First-principles data

Compound	Symmetry	System	Method	Remark	Result	experimental value
Ti3Ta2C4	C2/m	face: (3 1 -2), rich: C	DFT-r2SCAN	-	E_surf of the energetically preferred (31−2) termination in the C-rich limit 2.07 J/m²; work function of the most stable (31−2) termination in the C-rich limit 3.89 eV	-
tetragonal Rb2MgZnF6	P4/mmm, No. 123	start: r²SCAN, carriers: holes	G0W0 from r²SCAN, with spin-orbit coupling where it matters, averaged at 300 K, over all directions	-	average hole effective mass (G0W0) 1.91 m_e	-
orthorhombic Pb27Sn8ReTe36	Amm2, No. 38	-	r²SCAN+rVV10	-	volume per atom 33 Å3/atom	-
orthorhombic La3Pt4Al4	Immm, No. 71	-	DFT-r2SCAN	-	volume per atom 21 Å3/atom	-
cubic Co2ZrAl	Fm-3m, No. 225	-	r²SCAN+rVV10	-	net magnetic moment μ 0.0 μB per atom	saturation moment per atom 0.152 μB (at 4.2 or 5 K)
rhombohedral DyZrN2	R-3m, No. 166	neutral N vacancy, N-rich	DFT-r2SCAN	-	energy of formation 4.3 eV	-
triclinic AuIn24As7Se24	P1, No. 1	-	r²SCAN+rVV10	-	shear modulus of elasticity 14 GPa; elastic modulus 37 GPa	-
tetragonal PrHfPd6(001)	P4/mmm, No. 123	-	DFT-r2SCAN	-	hydrogen adsorption energy calculated with the r²SCAN functional -0.88 eV; nitrogen adsorption energy calculated with the r²SCAN functional 0.25 eV; r2SCAN-calculated ΔΔE_ads(H − N) -1.125 eV	-
hexagonal cadmium sulfide	P6_222, No. 180	-	DFT-r2SCAN	-	formation energy -0.7 eV per atom	CdS (P63mc): formation enthalpy -144 kJ/mol (298 K)
Sm2Cd3Sn3	Pmmm	(112) surface	DFT-r2SCAN	on (112), O next to Sm, H to Sm and Sn	dissociation barrier of adsorbed H2O (r2SCAN) 0.73 eV; final-state energy for H2O dissociation onto adjacent sites (r2SCAN) -1.16 eV; r2SCAN transition-state energy for H2O dissociation -0.128 eV	-
tetragonal KCuSn3(100)	I4mm, No. 107	-	DFT-r2SCAN	-	E_surf 0.5 J/m²	-
cubic ordered GaSb0.75As0.25	P-43m, No. 215	-	r²SCAN+rVV10	-	equilibrium crystal shape (ECS) elongation 1; flatness of the Wulff polyhedron 1; area-averaged γ of the equilibrium crystal shape (ECS) 0.71 J/m²; formation energy at a particle size of 5 nm -0.088 eV per atom; equilibrium morphology sphericity 0.938	-
cubic Ni2TiSi	Fm-3m, No. 225	-	DFT-r2SCAN	-	volume per atom 12 Å3/atom	-
monoclinic KGdPdO3(001)	C2/m, No. 12	-	DFT-r2SCAN	-	ionization energy 2.3 eV	-
Sr7Ag8Mg(AsO4)8	Cm	-	DFT-HSE06	-	ρ 5.23 g/cm^3; energy relative to the most stable decomposition products 21 meV per atom	-
TaBe	Cmcm	(130) surface	DFT-PBEsol	-	work function φ 4.8 eV	-
monoclinic Na2ZnO2	P2_1/c, No. 14	-	DFT-HSE06	-	calculated band-gap energy 2.8 eV	-
Li3Zn(CO3)(PO4)	P21	-	DD-RSH-CAM with spin-orbit coupling	-	calculated band-gap energy 9.4 eV	-
orthorhombic Mg2CdTe3(100)	Cmc2_1, No. 36	-	DFT-r2SCAN	-	E_surf 0.3 J/m²	-
monoclinic Zr2Nb2C3(001)	C2/m, No. 12	-	PET-MAD, on structures that it relaxed and DFT didn't	on (001), with the saddle 0.78 eV below the gas	energy barrier for dissociating gaseous H2O on the surface from a machine learning force field (MLFF), with structures optimised by the same model 0.00 eV	-
Pb3Ti2O7	I4/mmm	-	DFT-HSE06	-	calculated Eg (direct) 3.07 eV	-
GdIrSb	Pnma	-	r²SCAN+rVV10	-	ρ 12.25 g/cm^3; energy relative to the most stable decomposition products -22 meV per atom; E_coh per atom 5.87 eV per atom; electronic DOS g(EF) 0.43 per eV per atom	-
orthorhombic Cu2CdGeTe2Se2	Fmm2, No. 42	-	derived from HSE06, and from the study of doping limits (r²SCAN+rVV10, against HSE06's band edges)	-	Fermi energy range ΔEF between the two doping limits 0.56 eV	-
cubic InSn7	P-43m, No. 215	-	DFT-r2SCAN	-	net magnetic moment μ 0.0 μB per atom	-